| formula | symmetry | case | functional | remark | result |
|---|---|---|---|---|---|
| Rb2MoWCl12 | R-3m | +3% biaxial strain in the (0001) plane | PET-OMat-S (machine-learned potential) | - | strain energy per atom 1.503 meV per atom; mean in-plane normal stress in the tension-positive convention 0.226 GPa |
| Ag2BaGeS3Se | P21 | (100)-plane biaxial strain: -3%, cell clamped out of plane | PET-OMat-S (machine-learned potential) | - | strain energy per atom 14.19 meV per atom; mean in-plane normal stress in the tension-positive convention -3.170 GPa |
| NiPt3Co2Fe6 | Amm2 | (100)-plane biaxial strain: +2.25%, cell clamped out of plane | PBEsol | doubtful | strain energy per atom 15.87 meV per atom |
| PuTl3 | Pm-3m | +3% biaxial strain in the (111) plane | CHGNet 0.3.0 (machine-learned potential) | - | strain energy per atom 2.761 meV per atom; mean in-plane normal stress in the tension-positive convention 0.588 GPa |
| β-HgS | F-43m | uniaxially strained by -2.4% along [111] | WC | - | strain energy per atom 2.902 meV per atom; uniaxial stress (+ tensile, − compressive) -1.437 GPa |
| L12 Co3V | - | (001) plane strained biaxially by +0.8% | PET-OMat-S (machine-learned potential) | - | strain energy per atom 1.366 meV per atom; mean in-plane normal stress in the tension-positive convention 2.472 GPa |
| Sn4CuPt3Ba2 | P-4m2 | uniaxially strained by +4.5% along [001] | HSE06 | doubtful | strain energy per atom 11.29 meV per atom |
| InSc5N6 | P4/mmm | (001) plane strained biaxially by -3% | PBEsol | - | strain energy per atom 32.19 meV per atom; mean in-plane normal stress in the tension-positive convention -16.13 GPa |
| ordered SnS0.4Se0.2Te0.4 | R-3m | (0001) plane strained biaxially by -0.8% | r2SCAN | - | strain energy per atom 0.915 meV per atom; mean in-plane normal stress in the tension-positive convention -0.635 GPa |
| ordered Cd0.4Hg0.6S0.4Se0.6 | Cm | (100) plane strained biaxially by -1.2% | r2SCAN | - | strain energy per atom 1.849 meV per atom; mean in-plane normal stress in the tension-positive convention -0.820 GPa |
| GeSiCSn | I212121 | +1% uniaxial strain along [010] | PET-MAD-S 1.6 (machine-learned potential) | - | strain energy per atom 0.890 meV per atom; uniaxial stress (+ tensile, − compressive) 1.522 GPa |
| ordered Ga0.5Al0.5N | Cm | (001)-plane biaxial strain: -2.4%, cell clamped out of plane | PET-MAD-S 1.6 (machine-learned potential) | - | strain energy per atom 19.00 meV per atom; mean in-plane normal stress in the tension-positive convention -12.26 GPa |
| ordered Mg0.75Cd0.25F2 | Cmmm | (100)-plane biaxial strain: +3%, cell clamped out of plane | LDA | - | strain energy per atom 15.81 meV per atom; mean in-plane normal stress in the tension-positive convention 6.683 GPa |
| AlNi6Te2 | I4mm | uniaxially strained by +1.5% along [001] | PET-OMat-S (machine-learned potential) | - | strain energy per atom 0.733 meV per atom; uniaxial stress (+ tensile, − compressive) 1.114 GPa |
| CdZnSSe | P63mc | -1% biaxial strain in the (10-10) plane | Stillinger-Weber (force field) | - | strain energy per atom 2.039 meV per atom; mean in-plane normal stress in the tension-positive convention -1.379 GPa |
| zinc-blende InN | - | +4.5% shear deformation between [110] and [001] | PBEsol+D3(BJ) | - | strain energy per atom 6.999 meV per atom; tangential stress 3.258 GPa |
| C7H11NO5 | P-1 | +1% uniaxial strain along [010] | r2SCAN+D3(BJ) | - | strain energy per atom 0.033 meV per atom; uniaxial stress (+ tensile, − compressive) 0.124 GPa |
| Ru3PtAl4 | R-3m | +1.5% biaxial strain in the (0001) plane, other dimensions held | r2SCAN | - | strain energy per atom 9.415 meV per atom; mean in-plane normal stress in the tension-positive convention 7.420 GPa |
| Ga2AsSb | R3m | +2% biaxial strain in the (10-10) plane | MACE-MPA-0 (machine-learned potential) | - | strain energy per atom 6.326 meV per atom; mean in-plane normal stress in the tension-positive convention 1.863 GPa |
| ErKO2 | R-3m | uniaxially strained by +1.6% along [0001] | PET-OMat-S (machine-learned potential) | - | strain energy per atom 1.676 meV per atom; uniaxial stress (+ tensile, − compressive) 2.092 GPa |
| Al2Sc3Y3N8 | R3m | uniaxially strained by +1.5% along [1-100] | r2SCAN+D3(BJ)-ATM | - | strain energy per atom 2.226 meV per atom; uniaxial stress (+ tensile, − compressive) 3.983 GPa |
| ReVMo2S8 | Imm2 | (010) plane strained biaxially by +2.4% | rev-vdW-DF2 | - | strain energy per atom 15.86 meV per atom; mean in-plane normal stress in the tension-positive convention 5.971 GPa |
| Al3BNP3 | Cm | -2% biaxial strain in the (010) plane | PET-MAD-S 1.6 (machine-learned potential) | - | strain energy per atom 9.572 meV per atom; mean in-plane normal stress in the tension-positive convention -5.043 GPa |
| NbW2ZrC4 | C2/m | (001) plane strained biaxially by +2.4% | PET-OMat-S (machine-learned potential) | - | strain energy per atom 22.46 meV per atom; mean in-plane normal stress in the tension-positive convention 12.80 GPa |